BeCdSn2P4 in I-4 / r²SCAN+rVV10 / largest eigenvalue of κ_lat (r2SCAN, phonon BTE, T = 300 K): 19.31 W/m-K
PbBi2Te4 in R-3m / r²SCAN+rVV10 / largest eigenvalue of κ_lat (r2SCAN, phonon BTE, T = 300 K): 1.54 W/m-K
YCu2ScTe4 in P2/m / r²SCAN / largest eigenvalue of κ_lat (r2SCAN, phonon BTE, T = 300 K): 2.32 W/m-K
Ga2Te2Se in Cc / r²SCAN+rVV10 / largest eigenvalue of κ_lat (r2SCAN, phonon BTE, T = 300 K): 4.85 W/m-K
Nb3Sb2Te5 in I-43m / r²SCAN / largest eigenvalue of κ_lat (r2SCAN, phonon BTE, T = 300 K): 9.98 W/m-K
stannite Cu2ZnSnS4 / r²SCAN / largest eigenvalue of κ_lat (r2SCAN, phonon BTE, T = 300 K): 10.01 W/m-K
KCuSe in P63/mmc / r²SCAN+rVV10 / largest eigenvalue of κ_lat (r2SCAN, phonon BTE, T = 300 K): 4.05 W/m-K
Ag2CdSnTe4 in I-42m / r²SCAN+rVV10 / largest eigenvalue of κ_lat (r2SCAN, phonon BTE, T = 300 K): 1.00 W/m-K